DFT results

compound	symmetry	theory	result
MgCaSrN6C6O6	R3, rhombohedral	HSE06	ΔEf -1.23 eV per atom
Ga7P4N3	R3m, rhombohedral	LDA	calculated electronic band gap 0.00 eV
MoSc2B6	P6/mmm, hexagonal	r2SCAN	ΔEf -0.85 eV per atom
SnZr2Al	I4/mmm, tetragonal	HSE06	atomic volume 20.5 Å3/atom